First-principles data

r²SCAN gives a mercury substitutional on zinc (HgZn) in Zn4Cu8Ca [C2/m] (1 in 8) a substitution energy of 0.86 eV.
r²SCAN gives an antimony substitutional on aluminum (SbAl) in fluorite-type platinum dialuminide [Fm-3m] (1 in 16) a substitution energy of 1.04 eV.
PBEsol predicts that a carbon substitutional on oxygen (CO) in Zr4O [Pm-3m] (1 in 7) has a substitution energy of 4.11 eV.
PBEsol+D3(BJ) predicts that a bismuth substitutional on tellurium (BiTe) (site 1 of 2) in Zn3SSeTe [Pm] (1 in 4) (remark: doubtful: it includes the strain energy of another functional's geometry) has a substitution energy of 1.88 eV.
PBEsol predicts that Fe substituting for Mo (next to 4 Mo, 1 Ta and 3 Ti) in Ti3TaMo8 [Immm] (1 in 24) has a substitution energy of 0.18 eV.
HSE06+D3(BJ) predicts that a chlorine substitutional on sulfur (ClS) (site 1 of 4) in Mo3TiS4Se4 [P3m1] (1 in 16) has a substitution energy of 1.42 eV.
r²SCAN+SOC predicts that a silver substitutional on tantalum (AgTa) in MoTaN [P4/nmm] (1 in 8) has a substitution energy of 4.14 eV.
r²SCAN-L predicts that a tin substitutional on gallium (SnGa) in GaCu2Hf2 [P4/mbm] (1 in 6) (remark: doubtful: it includes the strain energy of another functional's geometry) has a substitution energy of 0.01 eV.